Computed values

Formula	Space group	Case	Theory	Remark	Result
Al₃GaN₂As₂	Cm	-	r2SCAN+D4	-	DOS within ~0.2 eV of E_F 0.019 states/eV per atom
SnTi₄SiN₂	P-6m2	-	r²SCAN	-	DOS within ~0.2 eV of E_F 0.540 states/eV per atom; G_H 94.65 GPa; E_Hill 239.5 GPa; C11 261.4 GPa; C12 100.6 GPa; C13 127.3 GPa
Al₂Cu₃Co₃	Amm2	ε_biax = +1.5% in the (001) plane	r²SCAN	-	DOS within ~0.2 eV of E_F 0.552 states/eV per atom; near-E_F spin polarization -45.23 %; largest local magnetic moment (spin contribution) 1.604 μ_B
PtV₃B₄	Pmmm	-	optB86b-vdW	-	DOS within ~0.2 eV of E_F 0.817 states/eV per atom
CsMg2Cu2As3	Pmmm	at 1.5 GPa	r²SCAN	-	DOS within ~0.2 eV of E_F 0.449 states/eV per atom
ZnPd₂Co	P4mm	ε_biax = -0.75% in the (001) plane	HSE	-	DOS within ~0.2 eV of E_F 0.367 states/eV per atom; near-E_F spin polarization -36.02 %; largest local magnetic moment (spin contribution) 2.248 μ_B
Cd₃Pb₂SeTe₄	I4mm	under 4.5 GPa pressure	r²SCAN	-	DOS within ~0.2 eV of E_F 0.162 states/eV per atom
Co₈Cr	I4/mmm	-	r²SCAN	doubtful	DOS within ~0.2 eV of E_F 0.797 states/eV per atom; near-E_F spin polarization -41.81 %; largest local magnetic moment (spin contribution) 1.738 μ_B